Task: estimate the PBE+U result for MgGdGe₂ [I4₁/amd, tetragonal].
Answer: mean atomic volume 22 A^3/atom

Q: What does LAK give for HfCrNbN₃ [I4mm, tetragonal]?
A: The total magnetic moment per atom is 0.4 Bohr magnetons per atom.

Task: estimate the PBEsol result for Sc₂LuAlO₆ [P6̄m2, hexagonal] (-3% uniaxial deformation along [0001]).
Answer: mean atomic volume 12 A^3/atom

Task: estimate the PBEsol result for In₄Al₂B₂Sb₃As₅ [Pm, monoclinic].
Answer: mean atomic volume 25 A^3/atom

Task: estimate the CHGNet 0.3.0 (machine-learned potential) result for GaAlN2 [P3m1].
Answer: mean atomic volume 11 A^3/atom

Task: estimate the LDA (VWN) result for ilmenite CdSnO3 [R-3].
Answer: calculated smallest direct gap 1.162 eV
In experiments on it, the band gap is 3.07 eV (ilmenite).

Task: estimate the PBE+U result for Na₃Mn₂F₇ [I4/mmm, tetragonal].
Answer: unit cell dimension a 4.202 angstrom and c 20.22 angstrom

Task: estimate the PET-OMat-S (machine-learned potential) result for Al4As3Sb [Amm2].
Answer: mean atomic volume 25 A^3/atom

Q: What does GFN1-xTB (tight binding) give for Co₃Ni₅Si₈ [Pm, monoclinic] (+2% uniaxial deformation along [001])?
A: The E_strained − E_unstrained is 1.728 meV/atom and the σ_uniaxial (tensile > 0) is 2.110 GPa.

Task: estimate the PBEsol result for Sn₂CSi₅ [Cmm2, orthorhombic] (uniaxial [100] strain of -3%, laterally clamped).
Answer: avg. NN distance r_NN 2.171 angstrom, minimum first-shell distance around C 1.946 angstrom and distance from carbon to the furthest atom in its first coordination sphere 1.946 angstrom

Task: estimate the r2SCAN+rVV10 result for GaAl₂N₃ [P3m1, trigonal] (P3m1 chemical order, 17% hetero-pairs) (remark: doubtful: it includes the strain energy of another functional's geometry).
Answer: enthalpy of formation -1.4 eV per atom

Task: estimate the PBE result for NiCu [P6̄m2, hexagonal].
Answer: average Fermi velocity 3.497 10⁵ m/s